At the r²SCAN level, Mg at the Σ3 (112)[1-10] symmetric tilt grain boundary in fcc Cu (substituting for Cu, 6.39 solute atoms per nm²) (remark: the solute changed the boundary's structure) shows a d_min(Mg-Cu) of 2.51 Å, a d_min(Mg-Mg) of 2.53 Å, a Bader partial charge on the Mg solute of 1.53 e and an extra boundary-normal displacement of the grains compared with the clean boundary (positive = expansion) of 0.27 Å.
At the ωB97X-D3(BJ) level, gaseous ZnMe(tBu)⁻ (doublet, anion of: (tert-butyl)(methyl)zinc) (remark: more diffuse functions might bind the anion more; the ion is at best metastable) shows a length of the shortest bond between central Zn and ligand C of 2.023 Å, a max. central atom-ligand distance d(Zn-C) of 2.054 Å and a C–Zn–C angle of 130 degrees.
At the r2SCAN+rVV10 level, a surface Al atom (bonded to 4 O; 3.0 Å below the adsorbate-free surface's top heavy atom) beside reacted W(NtBu)2(NMe2)2 (turned into C12H31N4W (with H from the slab, on O)) on amorphous Al2O3 with 7.2 OH per nm² (coverage 0.45 per nm²) (remark: one small patch, and a learned potential made the glass; the surface is metastable, as it has a lower form; other products may be lower) shows a shortest Al–O bond length of 1.74 Å and a longest Al–O bond length of 1.81 Å.
At the HISS + transition-state theory with a kT/h prefactor level, an N dangling bond (backed by two Si) near the interface of Si4O5N2 on Si(001) (4.6 Å into the amorphous Si4O5N2 from interface 2, total charge 0, reaction: N-H → bare N + H on a nearby anion) (remark: one path at one site in one model; not checked against measurements) shows a log10 of the ZPE-corrected forward rate constant in s⁻¹ at 125 °C of -22.3, a log10 of the ZPE-corrected forward rate constant in s⁻¹ at 400 °C of -7.7, a log10 of the ZPE-corrected reverse rate constant in s⁻¹ at 125 °C of 7.0 and a log10 of the ZPE-corrected reverse rate constant in s⁻¹ at 400 °C of 9.7.
According to transition-state theory on r2SCAN+rVV10, the reaction Sn (second layer) + Ge (top layer) → Sn (top layer) + Ge (second layer) (direct exchange between the top two layers; the two bonded atoms swap places directly, with no adatom or vacancy to help) on H-covered Ge(001)-2×1 (2.56 nm² cell) (remark: not checked against measurements) has a log10 k (k in s⁻¹) at 300 °C of -9.3, a log10 k (k in s⁻¹) at 400 °C of -5.8 and a log10 k (k in s⁻¹) at 500 °C of -3.2.
At the r2SCAN+rVV10 level, the etch step (*O)TiF3 + HF(g) + H2O(g) → *OH + H2O(g) + TiF4(g) (HF breaking the last Ti-O back bond, with H2O as the proton's relay; once the site has reacted with 2 HF; Ti in place of the reacting Si atom; the site also has a dative bond to *OH) on α-cristobalite SiO2(101) surface with 4.9 single silanols/nm² (simulation cell of 1.63 nm²) (remark: not checked against measurements) shows an energy of co-adsorption of both molecules prior to reaction (exothermic negative) of -1.26 eV, an overall reaction energy (isolated reactants to isolated products) of 0.36 eV, an E(separated products) − E(separated reactants) at the best site found of 0.28 eV, an adsorbed product complex energy with respect to the isolated reactants of -1.51 eV and a desorption energy E_des of both gas-phase products of 1.87 eV.
According to r2SCAN+rVV10//rev-vdW-DF2, the reaction IrF6(g) + (CH3)3CNH2(g) → Ir(s) + CH3CCH(g) + HCN(g) + 6 HF(g) (remark: this method missed its lab check, putting depositions too far uphill) has an electronic contribution to the reaction energy of 0.06 eV, a ΔG_rxn (200 °C, each gas at 1 bar) of -4.63 eV, a ΔG_rxn (300 °C, each gas at 1 bar) of -5.52 eV and a ΔG_rxn (400 °C, each gas at 1 bar) of -6.41 eV.
According to optB88-vdW//rev-vdW-DF2, PF2 on Pt(111) (remark: the same calculation in rev-vdW-DF2 missed its lab check) has a formation energy E_f with respect to gaseous HF, PH3 and H2 of -2.94 eV.